Calculations on Ag at the Mg position in cubic magnesia (#225) (in its lowest form at each charge) with HSE06 (remark: not checked against measurements) yield a trace of the relaxation volume tensor for q = +1, EF at the VBM of 5.7 Å³ and a relaxation volume in charge state +1 with the Fermi level at the conduction band minimum of 16.0 Å³. With r²SCAN, we obtain for the complex formed by the O vacancy and C at the O position in monoclinic zirconium oxide (in its lowest form at each charge) (remark: not checked against measurements) a trace of the relaxation volume tensor for q = -1, EF at the VBM of 7.2 Å³ and a relaxation volume in charge state -1 with the Fermi level at the conduction band minimum of 7.0 Å³. Calculations on the complex formed by the Si vacancy and F at the O position in sinoite (disilicon dinitride oxide) (in its lowest form at each charge) with r²SCAN (remark: not checked against measurements) yield a trace of the relaxation volume tensor for q = -2, EF at the VBM of 8.9 Å³ and a relaxation volume in charge state -2 with the Fermi level at the conduction band minimum of -12.4 Å³. Calculations on the complex formed by H in an interstitial position and Al at the Si position in β-trisilicon tetranitride (#176) (in its lowest form at each charge) with DD-r²SCAN (remark: not checked against measurements) yield a defect relaxation volume for q = 0 of 6.0 Å³, a slope of the defect formation energy versus biaxial strain in the (001) plane (tensile positive) for charge state 0 of -150 meV/%, a strain sensitivity of the defect formation energy under [100] uniaxial tensile stress, signed minimum over orientations (q = 0) of -57 meV/% and a dE_f/dε for uniaxial stress ∥ [100] (ε > 0 in tension, q = 0, max. over orientations) of -22 meV/%. With r²SCAN, we obtain for P in an interstitial position in zincblende aluminium arsenide (#216) (in the lowest form on its migration path) (remark: a rival form or path lies close; not checked against measurements) a trace of the relaxation volume tensor for q = +1, EF at the VBM of 21.8 Å³ and a relaxation volume in charge state +1 with the Fermi level at the conduction band minimum of 18.6 Å³. Calculations on W on In's site next to a vacancy of In in InGaZnO4 (P2/m) (with its cations ordered, in its lowest form at each charge) with HSE06 (remark: not checked against measurements) yield a trace of the relaxation volume tensor for q = +1, EF at the VBM of 3.0 Å³ and a relaxation volume in charge state +1 with the Fermi level at the conduction band minimum of 6.7 Å³. With HSE06, we obtain for the O vacancy in monoclinic ordered Hf₀.₅Zr₀.₅O₂ (#7) (an ordered alloy, in its lowest form at each charge) (remark: not checked against measurements) a trace of the relaxation volume tensor for q = +1, EF at the VBM of -1.0 Å³ and a relaxation volume in charge state +1 with the Fermi level at the conduction band minimum of 0.8 Å³. Calculations on Ti on Al's site in Al (Fm-3m) with RPBE (remark: the same calculation in PBEsol missed its lab check) yield a relaxation volume ΔV_rel of -0.6 Å³, a rate of change of formation energy with (111) in-plane biaxial tensile strain of 3 meV/% and a ∂E_form/∂ε for [100] uniaxial loading with free lateral relaxation, tensile strain positive of 1 meV/%. With DD-r²SCAN, we obtain for the complex formed by O at the As position and an As-on-Ga antisite in zincblende gallium(III) arsenide (in its lowest form at each charge) a trace of the relaxation volume tensor for q = +1, EF at the VBM of -15.5 Å³, a relaxation volume in charge state +1 with the Fermi level at the conduction band minimum of 2.7 Å³, a linear strain dependence of the formation energy under in-plane biaxial tension on (001), defect charge +1, Fermi level pinned at the valence band edge of 83 meV/%, a dE_f/dε for uniaxial stress ∥ [110] (ε > 0 in tension, q = +1, EF = E_VBM, min. over orientations) of -27 meV/% and a max ∂E_form/∂ε for [110] uniaxial stress, tension positive, maximum taken over orientations, charge state q = +1, εF = VBM of 108 meV/%. Calculations on a single vacancy in diamond-cubic germanium (#227) (in its lowest form at each charge) with r²SCAN (remark: the spin is unsure) yield a trace of the relaxation volume tensor for q = -1, EF at the VBM of -16.4 Å³, a relaxation volume in charge state -1 with the Fermi level at the conduction band minimum of -23.9 Å³, a linear strain dependence of the formation energy under in-plane biaxial tension on (001), defect charge -1, Fermi level pinned at the valence band edge of 96 meV/% and a formation energy change per unit tensile strain under [110] uniaxial stress, q = -1, EF at the valence band maximum of 47 meV/%. With RPBE, we obtain for a substitutional Sb impurity in fcc gold (remark: the same calculation in PBEsol missed its lab check) a relaxation volume ΔV_rel of 7.4 Å³, a rate of change of formation energy with (111) in-plane biaxial tensile strain of -32 meV/% and a ∂E_form/∂ε for [100] uniaxial loading with free lateral relaxation, tensile strain positive of -4 meV/%. Calculations on Cl at the Al position in monoclinic AuAl (#11) (the 2e Al site whose nearest neighbor is Au at 2.61 Å, cell with β = 92°) with r²SCAN yield a relaxation volume in a 240-site supercell of 11.8 Å³, a distance from the point-defect atom to the closest gold atom of 2.55 Å, a Cl defect-atom offset from the site center, Δr of 0.37 Å and a Q_Bader(Cl), defect atom of -0.56 e. Calculations on Ag on Mo's site in Mo (Im-3m) with r²SCAN (remark: the same calculation in PBEsol missed its lab check) yield a relaxation volume ΔV_rel of 1.2 Å³, a rate of change of formation energy with (110) in-plane biaxial tensile strain of -22 meV/% and a ∂E_form/∂ε for [100] uniaxial loading with free lateral relaxation, tensile strain positive of -10 meV/%. With PBEsol, we obtain for Ag at the Al position in L12 scandium trialuminide (remark: not checked against measurements) a relaxation volume ΔV_rel of 1.7 Å³, a lower bound over defect orientations of the formation energy change per unit tensile biaxial strain in the (001) plane of -32 meV/%, a maximum dE_f/dε over defect orientations for biaxial tensile strain in the (001) plane of -7 meV/%, a lowest slope of formation energy vs. tensile strain among defect orientations, uniaxial stress along [100] of -13 meV/% and a maximum ∂E_form/∂ε over orientations, uniaxial tension along [100] with lateral relaxation of 8 meV/%. Calculations on Si on Al's site in θ-CuAl2 (I4/mcm) with PBEsol (remark: not checked against measurements) yield a relaxation volume ΔV_rel of -2.1 Å³, a rate of change of formation energy with (001) in-plane biaxial tensile strain of 47 meV/% and a ∂E_form/∂ε for [100] uniaxial loading with free lateral relaxation, tensile strain positive of 15 meV/%. Calculations on Al migration by the vacancy mechanism in V2AlC (P63/mmc) (self-diffusion) with r²SCAN yield a defect-induced volume change upon relaxation, lowest-energy state of -1.1 Å³ and a saddle-point relaxation volume of 0.9 Å³.